HfSiO4 (I41/amd), vacancy of Hf next to a vacancy of O, charge -3, spin 1/2, about Cs symmetry, nucleus: Si with 3 O at 1.63 Å, with the most spin by r2SCAN on HSE06 geometries => spin-up minus spin-down electron count in the atom's Voronoi cell 0.616 electrons